| compound | system | theory | remark | result |
|---|---|---|---|---|
| amorphous Si3N4 with surface densities of 4.3 NH2 and 4.3 NH per nm² | reaction N-H* + Ru(EtCp)2 → N-Ru(EtCp)* + EtCpH (Ru(EtCp)2 = bis(ethylcyclopentadienyl)ruthenium) at a full inhibitor layer of methanesulfonic acid (bound by MeSO3H + NH2* → CH3SO3* + NH3; 3.4 per nm²), less one molecule per cell,, 1.16 nm² supercell | optB88-vdW//r²SCAN+rVV10 | not checked against measurements; a spectator ligand has slipped on or left its metal; an unconfirmed saddle; its edge-sharing tetrahedra may be unusually reactive; one patch of a glass that a learned potential made; the slab has a lower form | energy of the transition state with respect to the separated reactants 2.12 eV; energy barrier with respect to the adsorbed state 3.24 eV; change in transition-state energy on inhibition, inhibited minus uninhibited, most favourable site on each surface 0.82 eV |
| amorphous SiO2 with 4.1 OH per nm² | reaction O-[C3H9Si]* + TaCl5 → O-TaCl4* + [C3H9Si]Cl at a full inhibitor layer of (dimethylamino)trimethylsilane (bound by SiMe3(NMe2) + H* → SiC3H9* + C2H7N; 2.8 per nm²), 1.45 nm² cell | optB88-vdW//r²SCAN+rVV10 | not checked against measurements; an unconfirmed saddle; one patch of a glass that a learned potential made; the slab has a lower form | energy of the transition state with respect to the separated reactants 0.83 eV; energy barrier with respect to the adsorbed state 1.56 eV |